First-principles data

## Na2BrF (P4/mmm)
PET-MAD-S 1.6 (machine-learned potential) results
remark: doubtful: the cell and its end members may not have kept one structure
energy of mixing from NaF and NaBr in the Fm-3m structure: 228.5 meV/atom

## Na4BrF3 (Pm-3m)
PET-MAD-S 1.6 (machine-learned potential) results
remark: doubtful: the cell and its end members may not have kept one structure
energy of mixing from NaF and NaBr in the Fm-3m structure: 226.0 meV/atom